GGA-PBE predicts that Hg3S2Te (space group I4/mmm) has a formation energy of 0.06 eV per atom.
PET-OMat-S (machine-learned potential) gives In2B5P2Sb5 (space group Cm) a formation energy of 0.36 eV per atom.
GGA-PBEsol gives strontium aluminum tantalate (Sr2AlTaO6) (space group P4/mmm) a formation energy of -3.09 eV per atom.
MACE-MPA-0 (machine-learned potential) gives Pb2SnTiO6 (space group P4mm) a formation energy of -2.00 eV per atom.
r2SCAN meta-GGA predicts that CaTiO2Se (space group Pmm2) has a formation energy of -2.57 eV per atom.
PET-MAD-S 1.6 (machine-learned potential) predicts that HfTiC2 (space group Cmmm) has a formation energy of -0.12 eV per atom.
PW91 predicts that TaMoN2 (space group P-3m1) (remark: doubtful: it includes the strain energy of another functional's geometry) has a formation energy of -0.91 eV per atom.
PET-OMat-S (machine-learned potential) gives L21 MnAu2Al a formation energy of -0.28 eV per atom.